Computed values

NaDyTe2 in R-3m
functional: r2SCAN+rVV10
ΔE(VB1–VB2): 0.00 eV

Rb2SiTeSeS in No. 12
functional: r2SCAN+rVV10
ΔE(VB1–VB2): 0.00 eV

PrB2O4Cl in No. 2
functional: r²SCAN
ΔE(VB1–VB2): 0.38 eV

RbSm(CO3)2 in C2/c
functional: r²SCAN
ΔE(VB1–VB2): 0.16 eV

PtN2 in Pa-3
functional: r²SCAN
ΔE(VB1–VB2): 0.00 eV

Rb2ZrW3O12 in No. 5
functional: r²SCAN
ΔE(VB1–VB2): 0.00 eV

K3InV2O8 in P-3m1
functional: r²SCAN
ΔE(VB1–VB2): 0.00 eV

Na3AgH4 in No. 31
functional: r²SCAN
ΔE(VB1–VB2): 0.24 eV

monoclinic strontium monoaluminate
functional: r²SCAN
ΔE(VB1–VB2): 0.00 eV

Zn2OSe in No. 122
functional: r²SCAN
ΔE(VB1–VB2): 0.27 eV

CuAl3Se5 in No. 1
functional: r²SCAN
ΔE(VB1–VB2): 0.07 eV

K2Te2O7 in No. 74
functional: r²SCAN
ΔE(VB1–VB2): 0.10 eV

beryllium monoxide (BeO) in No. 223
functional: r²SCAN
ΔE(VB1–VB2): 0.00 eV

RbKCuAs in No. 11
functional: r2SCAN+rVV10
ΔE(VB1–VB2): 0.26 eV

ordered Na0.5Li0.5InCl2 in No. 1
functional: r2SCAN+rVV10
ΔE(VB1–VB2): 0.55 eV

ordered Cs0.5Li0.5ZnCl3 in No. 15
functional: r2SCAN+rVV10
ΔE(VB1–VB2): 0.01 eV

K2CdZrSe4 in No. 10
functional: r2SCAN+rVV10
ΔE(VB1–VB2): 0.74 eV

C11H11N5O5 in No. 2
functional: r2SCAN+rVV10
ΔE(VB1–VB2): 0.25 eV

LiNbSeS in No. 164
functional: r²SCAN
ΔE(VB1–VB2): 0.56 eV

Cs2Ag2ThS4 in No. 12
functional: r2SCAN+rVV10
ΔE(VB1–VB2): 0.28 eV

C5H4ClGeNOS in No. 14
functional: r2SCAN+rVV10
ΔE(VB1–VB2): 0.00 eV

Cs2AtBr7 in No. 139
functional: r2SCAN+rVV10
ΔE(VB1–VB2): 0.30 eV

SrReO3 in No. 12
functional: r²SCAN
ΔE(VB1–VB2): 0.97 eV

lithium caesium sulphate (CsLiSO4) in No. 14
functional: r²SCAN
ΔE(VB1–VB2): 0.00 eV

Ba2H3Br in No. 164
functional: r²SCAN
ΔE(VB1–VB2): 2.26 eV

Na2BiIO6 in No. 14
functional: r²SCAN
ΔE(VB1–VB2): 0.00 eV

RbLiZnH4 in P21/m
functional: r²SCAN
ΔE(VB1–VB2): 0.00 eV

C28H28Br2N2O12 in P-1
functional: r2SCAN+rVV10
ΔE(VB1–VB2): 0.04 eV

KLiPO3F·H2O in No. 14
functional: r²SCAN
ΔE(VB1–VB2): 0.00 eV

rhodium(III) fluoride (RhF3) in No. 227
functional: r²SCAN
ΔE(VB1–VB2): 0.00 eV

ordered Cd0.75Zn0.25Te in No. 121
functional: r2SCAN+rVV10
ΔE(VB1–VB2): 0.00 eV

Tl2ZrI2Cl4 in No. 12
functional: r2SCAN+rVV10
ΔE(VB1–VB2): 0.09 eV